* *BBr2 → *BBr + *Br over Mo(321): RPBE//rev-vdW-DF2 activation energy from the adsorbed reactant 0.03 eV
* interstitial F in a stack of amorphous HfO2 between Pt(111) electrodes, 1.9 Å from the electrode's outer plane at interface 1, 9.9×10¹³ per cm²: r²SCAN (remark: one site in one model; only metastable here) Bader charge transfer from defect to electrode, in electrons gained by the electrode -0.51, F–Hf bond length, the shortest bond of the F atom 2.22 Å, QTAIM atomic charge of F -0.78 e
* polar-oriented GaN with Si3N4 overlayers, Ga atom (bonded to 3 N at 1.90 to 1.93 Å; 1.9 Å from the defect's centre; 0.8 Å into the GaN from the interface at the Ga face (0001) of GaN) at an N vacancy (charge +1; 1.4 Å into the GaN from the interface at the Ga face (0001) of GaN) in a stack: HSE06 ΔSCF (remark: atoms' shifts narrowly missed their lab check; one small model of the interface) Ga 2p core-level shift relative to the same atom in the defect-free structure 0.69 eV
* bare Si0.5Ge0.5(001)-2×1 surface, epitaxially strained to silicon (−2.0%), reaction Al (adatom) + Si (top layer) → Al (top layer) + Si (adatom) (an adatom's exchange into the top layer), 2.36 nm² cell: RPBE//r2SCAN+rVV10 (remark: not checked against measurements; one random arrangement of the alloy) E_a 1.09 eV, barrier for the back reaction out of an intermediate 0.64 eV
* *RuO4 → *RuO3 + *O over Ru(10-15): RPBE//rev-vdW-DF2 (remark: it probably has a faster way to split) activation energy from the adsorbed reactant 0.09 eV, E_TS − E(gas-phase reactant) -4.57 eV
* gas-phase DEA reaction YHCl2 + e⁻ → YHCl⁻ + Cl: PBE0-D3(BJ)//ωB97X-D3(BJ) (remark: not checked against measurements) thermodynamic threshold energy at 0 K 4.25 eV
* clean Cu(111) surface, etch step CH3Cl(g) → CH3 (on 3 Cu) + Cl (on 3 Cu) (CH3Cl breaking its C-Cl bond), 0.88 nm² cell: transition-state theory on rev-vdW-DF2//r2SCAN+rVV10 (remark: not checked against measurements) log10 r (r in s⁻¹ per free site) from the gas phase at 1 Torr, 25 °C -4.1, log10 r (r in s⁻¹ per free site) from the gas phase at 1 Torr, 250 °C -0.8, log10 r (r in s⁻¹ per free site) from the gas phase at 1 Torr, 600 °C 1.3, log10(k/s⁻¹) from the adsorbed state at 25 °C 1.6, log10(k/s⁻¹) from the adsorbed state at 250 °C 6.6, log10(k/s⁻¹) from the adsorbed state at 600 °C 9.4
* free-standing (011) slab of monoclinic (P21/c) Hf0.5Zr0.5O2 with 8 cation layers, Hf and Zr in alternate planes, with 2 H2O taken up on each face per 38 Å² cell: r2SCAN+rVV10 (remark: not checked against measurements; sensitive to the arrangement of H) magnitude of the vacuum-level step across the film 0.12 eV, change in ionization potential relative to the bare film (from the bulk VBM, averaged over both surfaces) 0.46 eV
* F-43m InP containing 6.1×10²⁰ cm⁻³ of S_P defects (3.12% of P sites), periodic array of neutral dopants, at the undoped r2SCAN+rVV10 lattice, no spin-orbit coupling: r²SCAN (remark: not checked against measurements) ratio of doped to pristine band group velocity at the Fermi level, with supercell folding corrected for 0.99, Fermi-surface spectral weight of the unfolded band 98 %, relative S weight in the band's Fermi-surface states 2.0 %, host band weight on the substitution site before doping (at the Fermi surface) 1.2 %
* *CH2CCH → *CHCCH + *H over Rh(211): rev-vdW-DF2 d_TS(C-H), breaking bond 1.59 Å, imaginary frequency of the transition state (magnitude, rigid slab) 823 cm⁻¹, Q_ads^TS (Bader, net) -0.47 e, change in forward activation energy on including zero-point energy -0.15 eV
* clean W(110) surface, inhibitor layer of acetylacetone (enol) (bound by Hacac → C5H7O2* + ½ H2), 1.48 nm² cell: optB88-vdW//r2SCAN+rVV10 (remark: r2SCAN+rVV10 missed its lab check on layers' densities and losses; this form may be reached only by further steps) reaction energy per added molecule from 0 to 0.7 per nm² -3.04 eV, reaction energy per added molecule from 0.7 to 1.3 per nm² -3.07 eV, reaction energy per added molecule from 1.3 to 2 per nm² -3.26 eV, reaction energy per added molecule from 2 to 2.7 per nm² -2.22 eV, reaction energy per added molecule from 2.7 to 3.4 per nm² -0.37 eV
* reaction Ru(dmbd)(CO)2* → Ru(dmbd)(CO)* + CO* on Al-terminated RuAl(100), dmbd: 2,3-dimethylbutadiene: RPBE//rev-vdW-DF2 activation energy from the adsorbed reactant 0.70 eV
* β-Si3N4(0001) with 6.0 NH2 and 6.0 NH per nm², etch step (*N)2(*NH)TiF + H2O(g) → (*N)2TiF(OH)···*NH2 (H2O adding across the Ti-N back bond (to *NH); Ti in place of the reacting Si atom), 1.50 nm² cell: rev-vdW-DF2//r2SCAN+rVV10 (remark: not checked against measurements) energy change on adsorption of the intact reactant (negative if bound) -0.52 eV, E_rxn (product minus isolated reactants) -0.36 eV
* amorphous ternary oxide containing indium and gallium in a mole ratio of 1 to 1, O atom (neighbours Ga at 1.83 Å (which has 4 O), In at 2.11 Å (6 O), In at 2.12 Å (5 O); 2.74 Å from the defect) at an O vacancy holding one H (charge +1; as H on metal; the missing O was bonded to 2 In and 1 Ga; nearest metals Ga at 1.7 Å, In at 2.1 Å, In at 2.8 Å, Ga at 3.1 Å and Ga at 3.2 Å): HSE06 ΔSCF on r2SCAN geometries (remark: not checked against measurements; a learned potential made the glass; without the cell's charged background, about 0.2 eV higher per unit of positive charge) oxygen 1s core-level binding energy minus its mean value in the film without defects 0.06 eV
* gas-phase dissociative attachment (e + LaCl3(NH3) → NH3 + LaCl3⁻): PBE0-D3(BJ)//ωB97X-D3(BJ) (remark: not checked against measurements) thermodynamic threshold energy at 0 K -0.23 eV
* amorphous InGaZnO4, In atom (bonded to 5 O; 3.19 Å from the defect) at interstitial H (charge -1; as H on metal; nearest metals Zn at 1.7 Å, In at 1.8 Å, Ga at 2.9 Å, Zn at 3.0 Å and In at 3.2 Å): LAK on r2SCAN geometries (remark: such values missed their lab check, which had only other elements; a learned potential made the glass; usually not the lowest form at this charge; includes a lasting rearrangement of the glass) indium-115 quadrupolar coupling C_Q -228 MHz
* alpha-quartz SiO2, C dopant on an O site adjacent to an interstitial F atom (C(O)–F(i)), charge 0, spin 1/2, about C1 symmetry, nucleus: C with 1 F at 1.36 Å and 2 Si at 1.82 Å, part of the defect and with the most spin: HSE06 A_iso(¹³C) 73.3 MHz, axial component b of the carbon-13 hyperfine tensor (A∥ = a + 2b) 74.1 MHz, net unpaired spin inside the atomic Voronoi polyhedron 0.770 electrons, s-projected spin magnetization within the atom's PAW sphere 0.024 electrons, p contribution to the site's PAW-sphere spin magnetisation 0.388 electrons
* GaN, interstitial W atom (W(i)), net spin 1 μB at charge +5 and 0 μB at charge +4: DD-r2SCAN (remark: an unsure charge correction; such values missed their lab check) vertical optical emission energy, conduction band to defect, charge +5 before capture 2.42 eV, vertical hole photoionization energy of the defect in charge state +5 1.27 eV
* ionizing collision of an electron with a free CoHF2 molecule producing CoHF + F⁺ + 2e: B2GP-PLYP-D3(BJ)//ωB97X-D3(BJ) (remark: not checked against measurements; spin-contaminated) thermodynamic threshold energy at 0 K 20.69 eV
* GaP, Ge dopant on a Ga site (Ge(Ga)), charge +1, no free-carrier scattering, 1e20 defects/cm³: HSE06 (partly with r2SCAN force constants) + T-matrix and Boltzmann transport (remark: the same calculation in r2SCAN missed its lab check on dopants that give free carriers; the defect's scattering is probably a little low) mode-averaged phonon-defect scattering rate at ν = 0.5 THz 0.00051 ns⁻¹, mode-averaged phonon-defect scattering rate at ν = 1 THz 0.0082 ns⁻¹, mode-averaged phonon-defect scattering rate at ν = 1.5 THz 0.045 ns⁻¹, mode-averaged phonon-defect scattering rate at ν = 2 THz 0.23 ns⁻¹, mode-averaged phonon-defect scattering rate at ν = 3 THz 6.0 ns⁻¹
* gaseous Zr(NEtMe)3, name: tris(ethylmethylamido)zirconium: binary-encounter-Bethe (BEB) theory on Hartree-Fock orbitals with an ωB97M-V threshold (remark: not checked against measurements; Hartree-Fock's electronic state may differ from DFT's) maximum total ionisation cross section by electron impact 36.1 Å², electron energy at which the ionization cross section peaks 74 eV
* In2O3 with an amorphous structure, In atom (bonded to 5 O; 2.68 Å from the defect) at interstitial H (charge -1; as H on metal; nearest metals In at 1.9 Å, In at 1.9 Å, In at 2.7 Å, In at 2.7 Å and In at 3.4 Å): LAK on r2SCAN geometries (remark: such values missed their lab check, which had only other elements; a learned potential made the glass; usually not the lowest form at this charge; includes a lasting rearrangement of the glass) indium-115 quadrupolar coupling C_Q 191 MHz
* gas-phase formation of W(HCOO)Cl4 and HCl from WCl5 and HCOOH by protonolysis: transition-state theory with Eckart tunneling on PW6B95-D3(BJ)//ωB97X-D3(BJ) (remark: the same calculation in ωB97M-V missed its lab check on rates; strong spin-orbit coupling is left out) common logarithm of the high-pressure limiting rate coefficient in cm³ molecule⁻¹ s⁻¹ at 100 °C -15.2, common logarithm of the high-pressure limiting rate coefficient in cm³ molecule⁻¹ s⁻¹ at 200 °C -14.9, common logarithm of the high-pressure limiting rate coefficient in cm³ molecule⁻¹ s⁻¹ at 300 °C -14.6, common logarithm of the high-pressure limiting rate coefficient in cm³ molecule⁻¹ s⁻¹ at 400 °C -14.4
* amorphous TiO2 with 4.1 OH per nm², reaction O-H* + HfCl4 → O-HfCl3* + HCl at a full inhibitor layer of butanethiol (bound by BuSH + OH* → C4H9S* + H2O; 2.7 per nm²), less one molecule per cell,, 1.46 nm² cell, gas at 10 Pa: transition-state theory on HSE06-D3(BJ)//r2SCAN+rVV10 (remark: not checked against measurements; an unconfirmed saddle; one patch of a glass that a learned potential made; the separated products may be too high; with estimated vibrations) log10 of the net rate per site in s⁻¹ at 150 °C, ignoring competing reactions -1.5